First-principles data

When strontium sulfide (Fm-3m) (in the CaS lattice) is calculated with DFT-PBE, the hole effective mass (harmonic mean over directions) is 0.457 m_e. We ran DFT (LDA) on GaAl2AsSb2 (Cm) and found that its hole effective mass (harmonic mean over directions) is 0.156 m_e. When AlIn$_2$N$_3$ (P3m1) is calculated with AM05, the hole effective mass (harmonic mean over directions) is 0.172 m_e. We ran DFT-PBEsol on HINa$_2$ (P4/mmm) and found that its hole effective mass (harmonic mean over directions) is 1.176 m_e, its Voigt–Reuss–Hill shear modulus is 10.34 GPa, its modulus of elasticity (Hill average) is 25.91 GPa, its maximum zone-centre phonon frequency ω$_{max}$ of the modelled cell is 389.7 cm^-1, its Poisson's ratio (Hill) is 0.253 and its aggregate compressional wave velocity V$_P$ is 3.421 km s⁻¹. We ran WC on B1 zinc oxide and found that its hole effective mass (harmonic mean over directions) is 0.761 m_e. As measured, ZnO (wurtzite, P63mc) has a hole mass of 0.58 m_e. When gallium phosphide (-0.5% biaxial strain parallel to (001)) is calculated with DFT-r2SCAN, the hole effective mass (harmonic mean over directions) is 0.228 m_e, the energy relative to the unstrained structure is 0.483 meV/atom and the average of the two in-plane principal stresses (tension taken as positive) is -0.767 GPa. Experimentally, unstrained GaP (F-43m) has a hole mass of 0.6 m_e (weighted average). We ran DFT-PBE on w-BN (P63mc) (-1.6% biaxial strain in the (11-20) plane) and found that its hole effective mass (harmonic mean over directions) is 0.694 m_e. When rutile SnO2 (P42/mnm) (-0.5% biaxial strain in the (001) plane) is calculated with MS2, the hole effective mass (harmonic mean over directions) is 1.425 m_e. We ran GFN1-xTB (tight binding) on wurtzite GeC (P63mc) and found that its hole effective mass (harmonic mean over directions) is 0.581 m_e. When antifluorite Rb2S (Fm-3m) (-1.6% biaxial strain in the (001) plane) is calculated with DFT-PBEsol (remark: doubtful), the hole effective mass (harmonic mean over directions) is 2.378 m_e. We ran PBE+D3(BJ) on 3C-SiC (F-43m) (-1% uniaxial strain along [110]) and found that its hole effective mass (harmonic mean over directions) is 0.515 m_e, its energy relative to the unstrained structure is 1.543 meV/atom and its uniaxial stress (tension positive) is -4.872 GPa. When unstrained SiC (3C, F-43m) is measured, the hole mass is 0.45 m_e. When antifluorite potassium telluride (+2% biaxial strain parallel to (001)) is calculated with DFT (LDA) (remark: doubtful), the hole effective mass (harmonic mean over directions) is 2.237 m_e. We ran DFT-PBE on AlGaN$_2$ (R-3m) (remark: doubtful) and found that its hole effective mass (harmonic mean over directions) is 0.723 m_e. When CdMgTe$_2$ (P-4m2) is calculated with DFT (LDA), the hole effective mass (harmonic mean over directions) is 0.254 m_e. When cadmium telluride (+1.5% biaxial strain parallel to (001)) is calculated with WC, the hole effective mass (harmonic mean over directions) is 0.121 m_e. As measured, unstrained CdTe (F-43m) has a hole mass of 0.72 m_e. When defect chalcopyrite mercury gallium telluride is calculated with DFT-PBE, the hole effective mass (harmonic mean over directions) is 0.158 m_e. We ran DFT-PBEsol on MgTe$_4$Zn$_3$ (I-42m) and found that its hole effective mass (harmonic mean over directions) is 0.229 m_e. We ran optB86b-vdW on alpha-rhombohedral boron and found that its hole effective mass (harmonic mean over directions) is 0.290 m_e. In the lab, B (β-rhombohedral, R-3m) shows a hole mass of 1.8 m_e. When Br$_4$Cl$_2$Cs$_2$Sn (I4/mmm) is calculated with DFT-PBEsol (remark: doubtful), the hole effective mass (harmonic mean over directions) is 1.041 m_e. We ran rev-vdW-DF2 on NaCl-type calcium telluride (at 1 GPa) and found that its hole effective mass (harmonic mean over directions) is 0.310 m_e. When AlAsIn$_2$P$_2$ (I-4m2) is calculated with DFT-PBEsol, the hole effective mass (harmonic mean over directions) is 0.158 m_e, the Voigt–Reuss–Hill shear modulus is 33.52 GPa, the modulus of elasticity (Hill average) is 86.56 GPa, the elastic stiffness constant C$_{11}$ is 122.8 GPa and the elastic stiffness constant C$_{12}$ is 32.38 GPa. We ran WC on cubic boron arsenide (F-43m) (+2.4% biaxial strain parallel to (111)) and found that its hole effective mass (harmonic mean over directions) is 0.247 m_e. We ran DFT-PBEsol on cristobalite-type boron phosphate (+3% biaxial strain parallel to (100)) and found that its hole effective mass (harmonic mean over directions) is 3.866 m_e, its Voigt–Reuss–Hill shear modulus is 59.80 GPa, its modulus of elasticity (Hill average) is 126.3 GPa, its energy relative to the unstrained structure is 11.03 meV/atom and its average of the two in-plane principal stresses (tension taken as positive) is 5.528 GPa. We ran DFT (LDA) on ZrSiC2 (R3m) and found that its hole effective mass (harmonic mean over directions) is 0.777 m_e.